{"formula": "LuZn12", "sg": "C2/m", "case": "Ga dopant on a Zn site (10-fold site), 1 out of 24", "xc": "DFT-HSE06", "substitution energy E_sub [eV]": 0.17}
{"formula": "CsRbTl2I4", "sg": "P2/m", "case": "Pb dopant on a Tl site (site 1 of 2), 1 out of 8", "xc": "DFT-r2SCAN", "substitution energy E_sub [eV]": 1.52}
{"formula": "stannite-type copper cobalt tin selenide", "case": "Pb dopant on a Cu site, 1 out of 8", "xc": "DFT-HSE06", "remark": "doubtful: it includes the strain energy of another functional's geometry", "substitution energy E_sub [eV]": 1.62}
{"formula": "BaSrS2O8", "sg": "P-3m1", "case": "Cl dopant on an O site (1-fold site), 1 out of 24", "xc": "r²SCAN+D4", "substitution energy E_sub [eV]": 2.67}
{"formula": "Sc3AlO", "sg": "Pm-3m", "case": "Ge dopant on an Al site, 1 out of 8", "xc": "DFT-PBEsol", "substitution energy E_sub [eV]": -0.44}
{"formula": "HfTi4NbN6", "sg": "Pm", "case": "Zr dopant on a Ti site (site 4 of 4), 1 out of 8", "xc": "PET-MAD-S 1.6 (machine-learned potential)", "substitution energy E_sub [eV]": 0.23}
{"formula": "YbOs2Si2", "sg": "I4/mmm", "case": "Ga dopant on a Si site, 1 out of 10", "xc": "r²SCAN+rVV10", "remark": "doubtful: it includes the strain energy of another functional's geometry", "substitution energy E_sub [eV]": 1.23}
{"formula": "Mg2Pd3Sn3", "sg": "P63/mcm", "case": "Pb substituting for Mg, 1 in 8", "xc": "WC", "remark": "doubtful: it includes the strain energy of another functional's geometry", "substitution energy E_sub [eV]": 1.39}